Calculated properties

We ran DFT (PBE) on a nanosheet of WMoTe₄ (Pmn2₁) (1 layer) and found that its electronic DOS in a window of about ±0.2 eV centered on the Fermi energy is 0.190 states/eV per atom.
When the (010) Ga₂AsSb surface (Pmc2₁) (14.6 Å film) is calculated with PET-OMat-S (machine-learned potential), the surface energy per unit area is 0.4 J m-2.